When InAl6P4As3 [R3m] is calculated with GW (G0W0@r²SCAN), the calculated largest gap near EF is 1.774 eV and the calculated HOMO-LUMO gap is 1.774 eV. When K2Li2PbO4 [C2/m] is calculated with r²SCAN+rVV10, the calculated largest gap near EF is 2.220 eV and the calculated HOMO-LUMO gap is 2.220 eV.